First-principles data

Sn3Ge5Se3Te5 in Pm, neutral Se-on-Sn antisite (site 2 of 3), 32-atom cell
functional: DFT-HSE06
calculated E_LUMO − E_HOMO: 0.000 eV

Mn2Se3V in Pm, neutral point defect Mn_{i}, cell size N_atoms = 24
functional: rVV10
maximum displacement of a host atom from its unrelaxed position: 0.163 Å